Computed values

Q: What does PBEsol give for the (11$\bar{2}$0) surface of Ni$_3$Cu (R$\bar{3}$m, #166) (6.2 Å film)?
A: The work function φ is 4.65 eV.

Task: estimate the LDA result for Co2NiAgAl4 (Cmmm).
Answer: average DOS within approximately ±0.2 eV of the Fermi level 0.497 states/eV per atom

Task: estimate the MACE-MPA-0 (machine-learned potential) result for Ta2Nb2CrN5 (I4mm) (remark: not the ground state).
Answer: mean atomic volume 10.6 Å³/atom

Task: estimate the HSE06 result for Mg4PbSe5 (Imm2).
Answer: cell parameter a 4.262 Å, lattice constant b 22.17 Å and unit cell dimension c 6.058 Å

Task: estimate the HSE06 result for Rb2ThPbS4 (P2/m).
Answer: calculated max. energy gap near E$_F$ 2.602 eV and calculated HOMO-LUMO energy gap ΔE$_{HL}$ 2.602 eV

Task: estimate the PBEsol result for a film, in (10$\bar{1}$0) orientation, of MnNi$_5$ (about 7 Å thick ({11-20} on the underlying hexagonal axes), with Co for the outermost Ni).
Answer: work function φ 4.47 eV

Q: What does r2SCAN give for SnSi$_3$Ge$_2$C$_2$ (Pm, #6)?
A: The theoretical density is 4.907 g/cm³, the mean nearest-neighbor separation is 2.059 Å, the cell parameter a is 5.421 Å, the lattice constant b is 2.694 Å, the unit cell dimension c is 8.632 Å and the cell angle beta (conventional cell) is 92.27 deg.

Q: What does HLE17 give for K$_4$AgCl$_5$ (I4, #79)?
A: The calculated band-gap energy is 4.93 eV.